GGA-PBEsol gives WNbVMoO10 in Pmm2 a mean density of states in a window of roughly ±0.4 eV centred on EF of 0.270 states/eV per atom, a spin polarisation of the electronic states near the Fermi level of -3.31 %, a largest atomic spin magnetic moment of 0.647 μB and an excess enthalpy over a mechanical mixture of P-4 WV₂MoO₁₀ and P-4 WNb₂MoO₁₀ of 3.125 meV/atom.
r²SCAN predicts that L10-ordered MnGa (under +1.5% of biaxial strain in the (001) plane) has a mean density of states in a window of roughly ±0.4 eV centred on EF of 0.549 states/eV per atom, a spin polarisation of the electronic states near the Fermi level of -16.88 % and a largest atomic spin magnetic moment of 3.108 μB.
GGA-PBEsol gives Ta substituting for Nb in C15 NbCr2 in Fd-3m (1 in 8) (remark: doubtful) a mean density of states in a window of roughly ±0.4 eV centred on EF of 1.012 states/eV per atom.
optB88-vdW predicts that Sb on the Se site (Sb_Se) in PtSSe in P2/m (12.5% Sb) has a mean density of states in a window of roughly ±0.4 eV centred on EF of 0.213 states/eV per atom.
GGA-PBEsol predicts that Si substituting for Al (site 2 of 2) in GaAl3As4 in P-3m1 (1 in 12) has a mean density of states in a window of roughly ±0.4 eV centred on EF of 0.303 states/eV per atom.
LDA predicts that Si₅GeC₂ in P-42m has a mean density of states in a window of roughly ±0.4 eV centred on EF of 0.147 states/eV per atom.
GGA-PBEsol gives TiNiCuZn in P4mm a mean density of states in a window of roughly ±0.4 eV centred on EF of 0.753 states/eV per atom.
GGA-PBE predicts that Si4GeC3 in P-43m (remark: doubtful) has a mean density of states in a window of roughly ±0.4 eV centred on EF of 0.113 states/eV per atom.
GGA-PBEsol gives beta-LiAg in Pm-3m (remark: doubtful) a mean density of states in a window of roughly ±0.4 eV centred on EF of 0.262 states/eV per atom.
rSCAN predicts that LiPd in P-6m2 has a mean density of states in a window of roughly ±0.4 eV centred on EF of 0.297 states/eV per atom.
LDA predicts that a neutral Al-on-Co antisite defect (Al_Co) in NbCo₂Al in P4/mmm (32-atom cell) has a mean density of states in a window of roughly ±0.4 eV centred on EF of 0.737 states/eV per atom.
GGA-PBEsol predicts that Al on the Si site (Al_Si) in Sn₃SiGe₄ in P-43m (1 in 4) (remark: doubtful) has a mean density of states in a window of roughly ±0.4 eV centred on EF of 0.125 states/eV per atom.
AM05 gives Li4Sr in P63/mmc a mean density of states in a window of roughly ±0.4 eV centred on EF of 0.644 states/eV per atom.
LAK predicts that MoP₂ in C2/m has a mean density of states in a window of roughly ±0.4 eV centred on EF of 0.233 states/eV per atom.
GGA-PBEsol gives a neutral vacancy on the Hf sublattice (V_Hf) in HfCo₂ in Fd-3m (24-atom cell) a mean density of states in a window of roughly ±0.4 eV centred on EF of 1.242 states/eV per atom.
LDA predicts that YNiPt₄ in Cmmm has a mean density of states in a window of roughly ±0.4 eV centred on EF of 0.785 states/eV per atom and an excess enthalpy over a mechanical mixture of P6/mmm YNi₅ and P6/mmm YPt₅ of -61.49 meV/atom.